DFT results

According to r²SCAN+rVV10, Mg1 Na2 S4 Si1 in C2/c has a shear modulus of 16 GPa and a Young's modulus of 41 GPa.
According to r2SCAN, Be5 C1 O5 in Imm2 has an electronic permittivity by r2SCAN of 3.40.
According to r2SCAN, O3-NaRhO2 in R-3m has a density of 6.11 g/cm³, an energy above competing phases of -79 meV/atom and a cohesive energy of 4.40 eV/atom.
According to HSE06, Ac1 B6 O18 Ra6 Tm1 in R-3 (remark: 4f levels left out) has a calculated least direct gap of 5.66 eV and a calculated band gap with spin-orbit coupling of 5.56 eV.
At the r2SCAN level, MgCd2ZnSb4 in P21 (temperature: 600, carriers: electrons, doping: 19) shows a ratio of the best axis's peak power factor with electrons at 600 K by AMSET to the worst axis's at that doping of 1.6, a peak figure of merit with electrons at 600 K for an assumed lattice of 1.69, an electrons' deformation potential of 1.9 eV, an electronic permittivity, as AMSET was given it of 18.5, a static permittivity, as AMSET was given it of 26.1 and a polar phonon's effective energy of 14 meV.
According to the Bethe-Salpeter equation (on r²SCAN's bands, from G0W0's gap), HfTi3O8 in Cm (gap: G0W0) has a calculated photon energy of the first bright exciton (counted from G0W0's gap) of 4.02 eV.
According to r²SCAN+rVV10, Bi2O3 in Pbca has a change of the mean refractive index with pressure of 44.51 10⁻³ per GPa, a largest stress-optic coefficient of 18.14 per TPa, a largest acousto-optic figure of merit for longitudinal sound of 127.50 10⁻¹⁵ s³/kg and a largest Brillouin figure n⁷p²/ρv of 994.8 10⁻⁹ m² s/kg.
At the r2SCAN level, AlB2-type calcium disilicide shows a density of 2.62 g/cm³, a cohesive energy of 4.14 eV/atom and a states at Fermi level of 0.508 per eV per atom. Experiment gives CaSi2 (R-3m) a density of 2.5 g/cm³ (298 K).
According to r²SCAN+rVV10, Cl4 Hg1 K2 in Cmmm has a net moment of 0.00 μB/atom.
At the r2SCAN level, the (101) surface plane of Al2 As10 Au3 Ga1 Li10 Zn4 in C222 shows a surface energy of 0.51 J/m2.
According to r²SCAN+U, Cu2 O3 Pd2 in I4_1/amd has a density of 6.99 g/cm³ and an energy above competing phases of 85 meV/atom.
According to Boltzmann transport at a constant relaxation time (r²SCAN's bands fitted to HSE06's, with spin-orbit coupling), Ge1 Pb2 Se2 Te1 in P3m1 (temperature: 600, bands: hse06, doping: 19) has a Seebeck coefficient with 10¹⁹ electrons per cm³ at 600 K from the bands alone of -259 μV/K, a conductivity mass with 10¹⁹ electrons per cm³ at 600 K of 0.17 mₑ, a complexity factor with 10¹⁹ electrons per cm³ at 600 K of 3.1, a peak power factor with electrons at 600 K for 10 fs of 25.0 μW/(cm K²), a peak power factor with electrons at 600 K for 10 fs along the best axis of 25.6 μW/(cm K²) and a ratio of the best axis's peak power factor with electrons at 600 K to the worst axis's at that doping of 1.0.
According to r2SCAN, B2 Si1 W5 in I4/mcm has a volume of 12.6 Å³/atom.
At the r²SCAN+rVV10 level, the (01-13) surface plane of Bi1 La3 Te2 in P-3m1 shows a surface energy of 0.72 J/m2.
According to Boltzmann equation in r²SCAN+rVV10, Ag1 Cs1 In2 Te4 in P3_121 has a share of the lattice thermal conductivity that is tunnelling between modes at 300 K by the Boltzmann equation in r2SCAN of 19.39 %, a ratio of the best direction's lattice thermal conductivity to the worst's at 300 K by the Boltzmann equation in r2SCAN of 1.10, a lattice thermal conductivity in its worst direction at 300 K by the Boltzmann equation in r2SCAN of 0.57 W/(m K), a mean width of the phonons, as a share of their frequency, at 300 K by the Boltzmann equation in r2SCAN of 3.80 % and a mean lattice thermal conductivity in r2SCAN with dispersion forces at 300 K of 0.61 W/(m K).
At the r²SCAN+U level, YCrGeO5 in Pbam shows an energy of formation of -2.78 eV/atom.